Calculations on α-LiAlO2 (R-3m) (+1% biaxial strain in the (11-20) plane, other dimensions held) with LDA yield a lowest zone-center optical phonon frequency (negative if imaginary) of 242.2 cm^-1, a mean electronic dielectric constant ε∞ of 3.087 and a long-wavelength index of refraction (isotropic average) of 1.757. In the lab, unstrained LiAlO2 (phase not stated) shows a refractive index of 1.624 (at 589 nm, in the basal plane). With PBEsol, we obtain for tetragonal yttrium orthoniobate (I41/a, no. 88) (on the lattice of YVO4) a lowest zone-center optical phonon frequency (negative if imaginary) of 76.85 cm^-1, a mean electronic dielectric constant ε∞ of 4.934, a long-wavelength index of refraction (isotropic average) of 2.221 and a refractive index difference ne − no of -0.020. With PET-OMat-S (machine-learned potential), we obtain for Pt2Al9 (P21/c) a lowest zone-center optical phonon frequency (negative if imaginary) of -26.96 cm^-1. With MACE-MPA-0 (machine-learned potential), we obtain for orthorhombic ordered Hf0.75Ti0.25S2 (Pmm2, no. 25) a lowest zone-center optical phonon frequency (negative if imaginary) of 35.68 cm^-1. Calculations on trigonal ordered In0.5Ga0.5P0.5Sb0.5 (P3m1, no. 156) (at 6 GPa) with PET-OMAD-S+D3(BJ) (machine-learned potential) yield a lowest zone-center optical phonon frequency (negative if imaginary) of 25.11 cm^-1. With MEAM (force field), we obtain for rock-salt aluminium nitride (-3% biaxial strain in the (110) plane) a lowest zone-center optical phonon frequency (negative if imaginary) of 452.6 cm^-1. Calculations on Ga3As2Sb (P3m1) with r²SCAN yield a lowest zone-center optical phonon frequency (negative if imaginary) of 48.21 cm^-1. With PBE+D3(BJ), we obtain for trigonal ordered MoS1.25Se0.75 (P3m1, no. 156) (+1% biaxial strain in the (0001) plane) a lowest zone-center optical phonon frequency (negative if imaginary) of 20.96 cm^-1.